Computed values

Calculations on a Cl atom (in Cl4Ta; bonded to Ta, and to 2 Ru of the surface) of reacted TaCl5 (split into Cl4Ta (on Al and Ru) and Cl (on Al and Ru)) on clean RuAl(110) (adsorbed at an areal density of 1.00/nm²) with r2SCAN on r2SCAN+rVV10 geometries (remark: other products may be lower) yield a Bader effective charge of chlorine in the ground state of -0.56 e, a Bader charge of Cl with the core hole (hole charge included) of -0.05 e and an adsorbate Bader electron gain in the core-hole state (overstates charge transfer) of 0.64.
With rev-vdW-DF2, we obtain for the sublimation In2(C2H6NO)2(Me)4(s) → In2(C2H6NO)2(Me)4(g) (C2H6NO has SMILES CN(C)[O-]) (hypothetical P21/c molecular crystal with 2 formula units in the primitive cell, packing taken from the Ga analog) (remark: this method missed its lab check on differences between like compounds; the real compound may be bridged, and far less volatile) a zero-point contribution to ΔH_sub of -3.6 kJ/mol.
With HSE06, we obtain for W on In's site in InGaZnO4 [P2/m] (with its cations ordered, in its lowest form at each charge) (remark: the supercell may bias an open shell's anisotropy; not checked against measurements) a slope of defect formation energy vs. (001) biaxial tensile strain, charge state +2, Fermi level at VBM of 198 meV/% and a strain derivative of the defect formation energy under uniaxial tension along [100], charge state +2, Fermi level at the VBM of 41 meV/%.
With PBEsol ΔSCF on r2SCAN+rVV10 geometries, we obtain for an N atom (in a molecule with no bond to the surface; bonded to 2 C and Si) of intact adsorbed SiH(NMe2)3 on amorphous SiO2 with 4.1 OH per nm² (coverage 0.69 per nm²) (remark: its lab check passed, but had no case like this; one small patch, and a learned potential made the glass; the surface is metastable, as it has a lower form) a BE(N 1s) relative to E_vac of the surface prior to adsorption (single-line experimental calibration) of 404.10 eV.
Calculations on the dissociation of an isolated TeH(NCO) molecule into Te(NCO) and H⁻ upon capture of a free electron with ωB97M-V//ωB97X-D3(BJ) (remark: not checked against measurements) yield a thermochemical threshold E_th(0 K) of 1.77 eV.
With r2SCAN+rVV10//rev-vdW-DF2, we obtain for Si2H6* → SiH3SiH2* + H* on Mo(110) precovered with 4.5 N(CH3)2/nm² (A = 1.12 nm²) (remark: the same calculation in rev-vdW-DF2 missed its lab check on clean surfaces' barriers; it may split as it lands; the saddle is mainly another motion than the bond's breaking) an activation energy from the adsorbed reactant of 0.85 eV.
With vdW-DF2, we obtain for SiCl4 adsorbate on the clean (0001) surface of ruthenium (coverage 0.99 per nm², reacted: split into SiCl3 (on Ru) and Cl (on Ru), 1 Si-Cl bond opened) (remark: the same calculation in r2SCAN+rVV10 missed its lab check; other products may be lower) an E_ads for reactive adsorption from the gas phase (negative if exothermic) of -2.02 eV.
With PBE0-D3(BJ)//ωB97X-D3(BJ), we obtain for gas-phase Co(O)H2 fragmenting into Co(O)H and atomic hydrogen (remark: not checked against measurements; the double hybrid and the other functionals disagree; a species has a lower, rearranged form; the neutral has a lower form) a bond dissociation energy at 0 K of 1.24 eV.
With B2GP-PLYP-D3(BJ)//ωB97X-D3(BJ), we obtain for the gas-phase ion-pair formation e⁻ + WF6(NMe3) → WF5(NMe3)⁺ + F⁻ + e⁻ (remark: not checked against measurements) a thermochemical threshold E_th(0 K) of 8.10 eV.
With r2SCAN on HSE06 geometries, we obtain for N substituting for O in theta-Al2O3 [C2/m] (charge 0, spin 1/2, on the O site with 3 Al at a mean 1.79 Å, about Cs symmetry, nucleus: O with 4 Al at 1.79 to 2.00 Å, 2.86 Å from the atom with the most spin, mean of 2 alike) an electric quadrupole interaction constant eQV_zz/h of O-17 of -0.88 MHz and a local spin population from Voronoi analysis of 0.005 electrons.
Calculations on HfH2(SH)⁺ formation from gas-phase HfH3(SH) (e⁻ + HfH3(SH) → HfH2(SH)⁺ + H + 2e⁻) with PBE0-D3(BJ)//ωB97X-D3(BJ) (remark: not checked against measurements) yield a thermochemical threshold E_th(0 K) of 10.33 eV.
Calculations on substitutional W on the Ru site in amorphous Ru50Ta50 (site-averaged) with r2SCAN (remark: not checked against measurements; a learned potential made the glass; some hops don't start from their lowest state; only 2 sites gave a value; sites were chosen for an easy hop of the host's atom) yield a dopant–vacancy pair binding energy, adjacent Ru vacancy, positive if attractive of -0.21 eV and an E_m into a neighbouring V_Ru of 0.55 eV.